First-principles data

compound & space group & functional & shear modulus G [GPa] & elastic modulus [GPa] \\
\hline
Ni2 O6 Sr3 & R-3c & r2SCAN & 71 & 181 \\